interstitial H defect in the near-interface region of an amorphous HfO₂/monolayer WS₂ stack, depth of 6.0 Å in amorphous HfO₂ from interface 1, 1 O neighbor(s) in charge state +1, 2 Hf neighbor(s) in charge state -1 by r2SCAN+rVV10 (remark: one site in one model; one charge is only metastable; not converged with the cell's size; its depth differs with its charge; the same calculation in HSE06 missed its lab check) -> transition level above valence band of monolayer WS2 (+1/0) 3.97 eV, transition level above valence band of monolayer WS2 (+1/-1) 2.49 eV